First-principles data

* TlI (thallium iodide) [Fm-3m]: r2SCAN+rVV10 calculated energy band gap 2.26 eV; vs experiment: TlI (Cmcm): band gap 2.79 eV